r²SCAN run on ordered In1.75Ga0.25O3 (space group C2/c, no. 15), at 300 K finished: third-order force as a percentage of the second-order force for classical thermal displacements = 16, percent 4-phonon contribution to τ⁻¹ of heat-carrying phonons = 3, coherence contribution to lattice thermal conductivity in percent = 9
r²SCAN run on Cu3VTe2Se2 (space group Cmm2) finished: average phonon frequency of the Cu atoms = 143 cm⁻¹, average phonon frequency of the V atoms = 278 cm⁻¹, average phonon frequency of the Te atoms = 122 cm⁻¹, average phonon frequency of the Se atoms = 163 cm⁻¹
r²SCAN run on SrTa2V2O11 (space group Cm, no. 8) finished: Ps = 5.4 μC cm⁻², ferroelectric switching barrier (upper bound) = 6.1 meV atom⁻¹, polar well depth ΔE per atom (upper bound) = 6.1 meV atom⁻¹, upper limit of the intrinsic coercive field = 18.8 MV/cm, nonpolar reference energy per atom above the polar state = 6.1 meV atom⁻¹
r2SCAN+rVV10 run on monoclinic europium(II) iodide finished: specific heat at constant volume at 298 K = 0.182 J g⁻¹ K⁻¹